First-principles data

m-hafnium oxide, N–Ti complex (Nᵢ–Ti(Hf)), charge +3, atom: N with 3 O at 1.40 to 1.44 Å, 1 Ti at 2.29 Å and 2 Hf at 2.84 to 2.88 Å, part of the defect; r²SCAN; net Bader charge on N in the ground state 0.44 e
HNMe2 adsorbed on chlorinated α-Al2O3(0001), with 5.1 terminal Cl and 5.1 bridging OH per nm², coverage 0.73 × 10¹⁴ cm⁻², molecular state; r2SCAN+rVV10 (remark: distant slab atoms move, so it may depend on the cell's size; at best metastable, as a reacted form is lower in r2SCAN+rVV10); E_def(surface) 1.40 eV; adsorbate deformation energy 0.10 eV; interaction energy between the distorted adsorbate and distorted surface -2.60 eV; nonlocal vdW term of the adsorption energy -0.39 eV
the aqueous cleavage of the Si-O bond of Si(OH)3-OAl(OH)2(H2O) (a cluster model of a silicate of Al) by water, 3 further explicit waters, in pure water, associative path; LC-ωPBE-D3(BJ)/SMD//B3LYP-D4 (remark: this method missed its lab check; the change with temperature is unreliable; the metal has fewer neighbors than in many solids, so may react far more easily than its film; the metal may hold too few waters; forms with a further bridge, which can be much lower, were left out); per-bond log10 TST rate (rate in s⁻¹) in water alone at T = 80 °C 1.9; per-bond log10 TST rate (rate in s⁻¹) in water alone at T = 160 °C 3.0
Si dangling bond (backed by three Si) with B in place of the Si near the interface of nitrided SiO2 on Si(001), z = 1.4 Å into Si, with z = 0 at interface 1; r²SCAN (remark: one site in one model; not checked against measurements); passivation reaction energy (negative if exothermic) exchanging atoms with α-rhombohedral B and Si (Fermi level at mid-gap of Si) 0.53 eV
reaction Rh(CH2CHCH2)(CO)2* → Rh(CH2CHCH2)(CO)* + CO* on Si-terminated MnP-type RhSi(011) (axes b < a < c) precovered with 20.2 Rh per nm², supercell area of 1.58 nm²; RPBE//rev-vdW-DF2 (remark: an adsorbed state may be short-lived; it may split as it lands; the surface itself rearranges; the top lies below the separated reactants or products); activation energy from the adsorbed reactant -0.15 eV
amorphous InGaZnO_x (In/Ga/Zn molar ratio 2/3/1), O atom (bonded to 1 In, 1 Ga and 2 Zn; 2.95 Å from the defect) at interstitial H (charge -1; as H on metal; nearest metals Ga at 1.7 Å, Zn at 1.7 Å, Ga at 2.5 Å, In at 3.5 Å and In at 3.6 Å); LAK on r2SCAN geometries (remark: such values missed their lab check; a learned potential made the glass; usually not the lowest form at this charge; includes a lasting rearrangement of the glass); ¹⁷O quadrupole coupling constant (C_Q) -1.11 MHz
Al(acac) on platinum (111), acac: acetylacetonate; optB88-vdW//rev-vdW-DF2 (remark: the same calculation in rev-vdW-DF2 missed its lab check); energy of formation from Al(s), CH₄(g), H₂O(g) and H₂(g) 0.74 eV
B4 zinc oxide, Te atom occupying an O lattice site (Te(O)), net spin moment: 0 μB for charge +6, 1 μB for charge +5; HISS (remark: the same atoms are lower as another defect; it has rearranged away from the named sites; one charge is never the lowest (negative U); an unsure charge correction; one vibration describes it poorly; from an extrapolated curve; such barriers missed their lab check, and real ones can be far lower); classical thermal barrier for electron capture from the 1D configuration-coordinate model, starting charge state +6 0.14 eV; Marcus barrier for conduction-band electron capture by the +6 charge state 0.07 eV; activation barrier for capture of a hole at charge +5, Marcus model 0.05 eV
reaction Mo(CH2CHCH2)Cp(CO)2* + H* → MoCp(CO)2* + CH3CHCH2* on Mo(321) precovered with 10.8 H per nm², supercell area of 1.67 nm²; RPBE//rev-vdW-DF2 (remark: the clean surface's value is doubtful; the barrier may be too low, as DFT didn't follow the whole path; the clean surface was searched harder than the layer; the clean surface's cell may differ in width; it binds differently on the clean surface; the top lies below the separated reactants or products); TS energy shift, covered minus clean surface, gas-referenced 2.52 eV
initially clean GaN(101̄0) with 4.1 adsorbed HBr molecules per nm², removal of one surface atom as GaBr3(g), 0.99 nm² supercell; rev-vdW-DF2//r2SCAN+rVV10 (remark: not checked against measurements; an upper bound); lowest-energy removal cost among the sites examined, any ligands taken off the surface 8.19 eV
interstitial H near the interface of HfO2/SiO2 on Si0.75Ge0.25(001) strained to Si, 0.3 Å into the amorphous SiO2 from interface 4, the lower (001) face of Si0.75Ge0.25 against SiO2, bonded to 1 O at charge +1, bonded to 1 Si at charge -1; HISS (remark: one site in one model; one charge is only metastable; its rebonding leaves an atom further out short of a bond; not converged with the cell's size; its depth differs with its charge; the same calculation in HSE06 missed its lab check); 0/-1 CTL relative to the Si₀.₇₅Ge₀.₂₅ VBM -0.59 eV
hexagonal lanthanum oxide in P3̄m1, N–Ge complex (N(O)–Ge(La)), charge +1, spin 1/2, on the O site with 4 La at a mean 2.39 Å, about C1 symmetry, nucleus: La with 7 O at 2.34 to 2.88 Å and 1 N at 3.04 Å, 3.04 Å from the atom with the most spin; HSE06 (remark: this charge is never the stable one; the isotropic part lacks core polarization); principal ¹³⁹La hyperfine coupling of smallest magnitude -11.4 MHz; lanthanum-139 principal hyperfine constant A2 (second largest in magnitude) -12.0 MHz; principal ¹³⁹La hyperfine coupling of largest magnitude -12.6 MHz
OH-terminated α-cristobalite SiO₂(101) with 4.9 single Si-OH groups per nm², band of the skeletal bend at CH bonded to two C and Ru (mixed with the bend of CH bonded to two C and Ru; skeletal bend at Ru bonded to five C and two O; the higher in wavenumber of 2 such; one mode per cell) at the reacting site before the step O-Ru(C5H5)* + H2O → O-Ru(OH)* + CpH (earlier: RuCp2 binds at O-H and loses Cp as CpH), 1.6 nm² surface cell; r2SCAN+rVV10 (remark: such values missed their lab check in r2SCAN+rVV10); vibrational frequency in the harmonic approximation 824 cm⁻¹
the gas-phase ligand exchange AlH2(CH3) + SiH4 → AlH3 + SiH3CH3; CCSD(T)//ωB97X-D3(BJ) (remark: not checked against measurements); H(products) − H(reactants) at 298 K 3.9 kJ/mol
C-type yttrium oxide, Zr–Al complex (Zr(Y)–Al(Y)), charge +1, on the Y site with 6 O at 2.28 Å and the Y site with 6 O at 2.25 to 2.33 Å, atom: Zr with 6 O at 2.02 to 2.21 Å, part of the defect; r²SCAN; net Bader charge on Zr in the ground state 2.62 e
amorphous In-Ga-Zn oxide (In:Ga:Zn = 2:1:3), O atom (of a hydroxyl; neighbours Zn at 1.98 Å (which has 4 O), In at 2.17 Å (6 O), Zn at 2.19 Å (5 O); H at 1.013 Å; 1.01 Å from the defect) at interstitial H (charge +1; as a hydroxyl; nearest metals Zn at 2.4 Å, Zn at 2.5 Å, In at 2.5 Å, Ga at 2.7 Å and In at 2.7 Å); LAK with a full core hole on r2SCAN geometries (remark: such values missed their lab check; a learned potential made the glass; includes a lasting rearrangement of the glass); O K-edge absorption onset shift relative to the same atom without the defect 2.26 eV; E_centroid(with defect) − E_centroid(without defect) for the same atom's O K-edge absorption 1.35 eV
SiH3CH3 adsorbed on Si-terminated C54-TiSi2(111) precovered with 3.9 (Cp) per nm², supercell area of 1.82 nm²; rev-vdW-DF2 (remark: this method missed its lab check on clean surfaces; the layer has a lower arrangement that the search missed); surface binding energy of the adsorbate, Eb (negative if bound) -0.32 eV
In(OH)₂(H₂O)-SbH₂ + Br₂ reaction in water (In–Sb bond oxidation, cluster model of InSb), 3 extra explicit H2O, [etchant] = 1 M, multistep oxidation pathway; ωB97M-V/C-PCM//B3LYP-D4 (remark: this method missed its lab check; includes the metal's uptake of water; the metal may hold too few waters); Gibbs energy of the first intermediate relative to the separated reactants, with the bond whole and no new group other than water on the metal after the oxidant has split, 25 °C -165.1 kJ/mol; ΔG of INT2 relative to the separated reactants (bond intact, oxidant cleaved, no new non-water ligand on the metal, 25 °C) -200.9 kJ/mol; Gibbs free energy change from the isolated reactants to transition state 3 (indium–antimony bond scission) at 25 °C -153.1 kJ/mol; Gibbs energy ΔG of the post-reactive complex relative to the reactants at infinite separation (25 °C) -297.6 kJ/mol
MgZnO2 in Pmc21, Sn on Mg's site, an ordered alloy, with the pure elements as reservoirs; HSE06 (remark: not checked against measurements); formation energy for EF in the middle of the band gap 2.58 eV; thermodynamically stable charge state at EF = E_VBM + Eg/2 2 e; energy of formation for net charge +2 with the electron chemical potential at the VBM -1.29 eV; energy of formation for net charge +1 with the electron chemical potential at the VBM 1.59 eV; energy of formation for net charge 0 with the electron chemical potential at the VBM 4.60 eV
association complex formed by BHCl₂ and AlH₃ in the gas phase before they exchange ligands to yield BH₂Cl and AlH₂Cl, singlet state; PW6B95-D3(BJ)//ωB97X-D3(BJ) (remark: not checked against measurements); H(298 K) − ΣH(free reactants, 298 K) -86.8 kJ/mol
SiH₃SiHSiH₃ on Ni/Si-terminated NiSi(111) with 6.9 preadsorbed Cl atoms/nm², supercell area of 1.16 nm²; rev-vdW-DF2; sum of net atomic Bader charges over the adsorbate 0.20 e; ΔΦ_ads -0.27 eV; highest harmonic vibrational frequency of the adsorbate 2208 cm⁻¹
am-Ga₂O₃, O atom (bonded to 3 Ga; 2.59 Å from the defect) at interstitial H (charge +1; as a hydroxyl; nearest metals Ga at 2.5 Å, Ga at 2.5 Å, Ga at 2.7 Å, Ga at 2.9 Å and Ga at 3.1 Å); LAK on r2SCAN geometries (remark: such values missed their lab check; a learned potential made the glass); ¹⁷O quadrupole coupling constant (C_Q) 4.94 MHz
amorphous In-Ga mixed oxide with a molar In-to-Ga ratio of 1:2, 15 O atoms (those within 4 Å of the defect) at an O vacancy holding one H (charge -1; as H on metal; the missing O was bonded to 1 In and 3 Ga; nearest metals Ga at 1.7 Å, Ga at 1.9 Å, Ga at 2.2 Å, In at 2.5 Å and Ga at 3.4 Å); r²SCAN (remark: not checked against measurements; a learned potential made the glass; it may ionize in a larger cell; metals trap two of the electrons, and in HSE06 such forms are almost never as stable as charge +1; without the cell's charged background, about 0.2 eV higher per unit of positive charge); average initial-state O 1s core-level binding energy shift relative to the same atoms in the defect-free structure 0.01 eV
dissociation of adsorbed CH₃OH to adsorbed CH₃O and H on Ir(111) with 3.1 preadsorbed acetylacetonate ligands per nm², 1.61 nm² cell, acac: acetylacetonate; harmonic transition-state theory on rev-vdW-DF2 (remark: this method missed its lab check on clean surfaces' barriers; the layer has a lower arrangement that the search missed; the layer rearranges into a higher form than its reference, and a lower one may exist; the search may have missed a lower arrangement of the layer); log10(kf/s⁻¹) at 200 °C 3.9; log10(kf/s⁻¹) at 300 °C 5.2; log10(kf/s⁻¹) at 400 °C 6.1; log10 of the reactive uptake coefficient at 300 °C, excluding site blocking by the layer -7.1